Calculated properties

zinc blende SnTe
functional: PBEsol+SOC
remark: doubtful: it includes the strain energy of another functional's geometry
energy relative to the I4/mmm structure: 269.4 meV/atom

PtAg3 (P63/mmc), started as Cmcm
functional: WC
remark: doubtful: it includes the strain energy of another functional's geometry
energy relative to the I4/mmm structure: 158.8 meV/atom

RuFe₂Cr (I4̄m2)
functional: DFT-r2SCAN
remark: doubtful: it includes the strain energy of another functional's geometry
energy relative to the I4/mmm structure: -11.22 meV/atom

SnNb (P2₁3)
functional: r²SCAN+rVV10
remark: doubtful: it includes the strain energy of another functional's geometry
energy relative to the I4/mmm structure: -74.90 meV/atom

Pd₄Au (R3̄m)
functional: vdW-DF3-opt2
remark: doubtful: it includes the strain energy of another functional's geometry
energy relative to the I4/mmm structure: 9.77 meV/atom

SnSe (F4̄3m)
functional: WC
remark: doubtful: it includes the strain energy of another functional's geometry
energy relative to the I4/mmm structure: 282.7 meV/atom

V2Al (Fmmm)
functional: DFT (LDA)
remark: doubtful: it includes the strain energy of another functional's geometry
energy relative to the I4/mmm structure: 47.11 meV/atom

GaPu (Pm3̄m)
functional: DFT (LDA)
remark: doubtful
energy relative to the I4/mmm structure: 135.1 meV/atom

Cu₈Ag (R3̄)
functional: GFN1-xTB (tight binding)
energy relative to the I4/mmm structure: -20.34 meV/atom

hcp In
functional: WC
remark: doubtful: it includes the strain energy of another functional's geometry
energy relative to the I4/mmm structure: 5.57 meV/atom

CuZrMg₂ (Cmcm)
functional: DFT-HSE06
remark: doubtful: it includes the strain energy of another functional's geometry
energy relative to the I4/mmm structure: 87.47 meV/atom

Sr2InBi5 (Cmmm)
functional: rMS-RPBEl
remark: doubtful: it includes the strain energy of another functional's geometry
energy relative to the I4/mmm structure: 8.73 meV/atom

AuIr₃ (P4/mmm)
functional: RPA@r²SCAN
energy relative to the I4/mmm structure: -142.2 meV/atom

CaO₂ (I4₁/amd)
functional: RPA@r²SCAN
energy relative to the I4/mmm structure: 797.9 meV/atom

Ni2AgPb (I4/mmm)
functional: WC
remark: doubtful: it includes the strain energy of another functional's geometry
energy relative to the I4/mmm structure: 0.33 meV/atom

CaNi2Sb2 (C2/m)
functional: WC
remark: doubtful: it includes the strain energy of another functional's geometry
energy relative to the I4/mmm structure: -17.52 meV/atom

HgF (F4̄3m)
functional: HSE06+D3(BJ)
remark: doubtful: it includes the strain energy of another functional's geometry
energy relative to the I4/mmm structure: 506.4 meV/atom

AlZn₅Ag₂ (I4/mmm), started as I4mm
functional: SevenNet-0 (machine-learned potential)
energy relative to the I4/mmm structure: 0.00 meV/atom

Ag₃Ti₂ (P4/nmm)
functional: DFT (LDA)
remark: doubtful: it includes the strain energy of another functional's geometry
energy relative to the I4/mmm structure: -93.40 meV/atom